Within HSE06 hybrid DFT, the CsCl-type CsH (1 1 0) surface (13.1 Å thick layer) (remark: doubtful: the cell, or its vacuum, may be too small for this result) is found to have a computed band gap of 2.80 eV. As measured, CsH (Fm-3m) has a band gap of 4.4 eV (at zero pressure).
Within SevenNet-0 (machine-learned potential), a V_O× center (next to 1 In and 3 Rh) in Rh4InLiO8 [F-43m, no. 216] (28-site supercell, all Δμ = 0 relative to the elemental phases) is found to have a formation energy of 2.86 eV.
Within HSE06 hybrid DFT, a Zr_i× center in Pt2ZrSi2 [P4/nmm, no. 129] (40-site supercell, all Δμ = 0 relative to the elemental phases) (remark: doubtful: it includes the strain energy of another functional's geometry) is found to have a formation energy of 4.16 eV.
Al9Ni2Co4 [R3, no. 146] was studied in rMS-RPBEl (remark: doubtful: it includes the strain energy of another functional's geometry), where its formation energy equals -0.48 eV per atom.
Within rev-vdW-DF2, a (11-20)-oriented film of AlAuTi (thickness ≈ 11 Å) is found to have a density of states within about 0.2 eV of the Fermi level of 1.076 states/eV per atom.
Within r2SCAN meta-GGA, mitrofanovite Pt3Te4 [R-3m] is found to have a density of states within about 0.4 eV of the Fermi level of 0.311 states/eV per atom.
Within r²SCAN+D3(BJ)-ATM, ScAgTe2 [P-3m1] is found to have a formation energy of -0.94 eV per atom.
Within r2SCAN meta-GGA, a V_O× center in Zr6N2O [Pnnm, no. 58] (supercell of 36 atoms) is found to have a density of states within about 0.4 eV of the Fermi level of 0.634 states/eV per atom.
Within r2SCAN meta-GGA, the perovskite VYO3 (1 0 0) surface [Pnma, no. 62] (11.2 Å thick layer) is found to have a net magnetic moment of 0.40 μB per atom.
the V3Ti (0 0 1) surface [Cmcm, no. 63] (10.5 Å thick layer) was studied in HSEsol, where its density of states within about 0.2 eV of the Fermi level equals 0.948 states/eV per atom.
SrCaCo4Ga4 [F222] was studied in HSE06 hybrid DFT (remark: doubtful: it includes the strain energy of another functional's geometry), where its formation energy equals 0.02 eV per atom.
An O_F center (site 2 of 5) in AgBaF5 [P-1, no. 2] (1 out of 20) was studied in mBEEF, where its net spin moment of the cell equals 1 μB and its largest spin moment on one atom equals 0.825 μB.
A Re_Li center (site 1 of 2) in Föppl-structure LiO (1 out of 16) was studied in SCAN (remark: doubtful: it includes the strain energy of another functional's geometry), where its substitution energy equals -3.37 eV.
LaCoPdP2 [P4/nmm] was studied in GGA-PBEsol, where its density of states within about 0.2 eV of the Fermi level equals 0.422 states/eV per atom, its shear modulus (Hill average) equals 81.12 GPa, its Young's modulus (Hill average) equals 207.5 GPa, its elastic constant C11 equals 250.9 GPa, its elastic constant C12 equals 97.85 GPa and its elastic constant C13 equals 112.6 GPa.
Within r²SCAN+SOC, the (101) surface of TiCuGeSi [P4/nmm] (10.0 Å film) is found to have a density of states within about 0.2 eV of the Fermi level of 0.582 states/eV per atom.
A V_Cd× center in CdLaCsTe3 [Cmcm, no. 63] (36-site supercell, all Δμ = 0 relative to the elemental phases) was studied in r2SCAN meta-GGA, where its formation energy equals 2.46 eV.
Within r2SCAN meta-GGA, the Al3Ni2Pd (1 0 1) surface [P4/mmm, no. 123] (13.8 Å thick layer) is found to have a work function of 4.40 eV.
A Rb_Sr× center in ordered RbSr0.5Ca0.5As [P-4m2, no. 115] (24-site supercell, all Δμ = 0 relative to the elemental phases) was studied in r²SCAN+rVV10, where its formation energy equals 2.86 eV.
Within r2SCAN meta-GGA, a Pd_Ga× center (next to 3 Ga and 2 Pd) in Ga6PdBa [P4/mmm, no. 123] (32-site supercell, all Δμ = 0 relative to the elemental phases) is found to have a formation energy of 0.09 eV.
In2ZnCu2SeS4 [Cm, no. 8] was studied in r2SCAN meta-GGA, where its energy of mixing from Cu2ZnIn2Se5 and Cu2ZnIn2S5 in the Cm structure equals 5.809 meV/atom.
Within HSE06 hybrid DFT, the Pt4Ta3 (1 1 0) surface [I4/mmm, no. 139] (4.7 Å thick layer) is found to have a work function of 4.59 eV.
Within r²SCAN+D3(BJ), a Sb_Ti center (site 2 of 4) in ordered Hf0.2Ti0.8S0.8Se1.2 [P3m1, no. 156] (x_Sb = 25%) is found to have a lattice constant a of 3.596 Å, a lattice constant c of 29.98 Å, a mean distance from the doped site to its 6 nearest neighbours of 2.710 Å and a change in volume per atom of 4.718 %.
A neutral Bi-on-Pt antisite (11-fold site) in Pt5SiBi [P4/mmm] (28-atom cell) was studied in r2SCAN meta-GGA, where its density of states within about 0.4 eV of the Fermi level equals 0.414 states/eV per atom.
Within r2SCAN meta-GGA, the Sn3Pd2Sr3 (0 1 0) surface [C2/m, no. 12] (11.7 Å thick layer) is found to have a density of states within about 0.2 eV of the Fermi level of 0.590 states/eV per atom.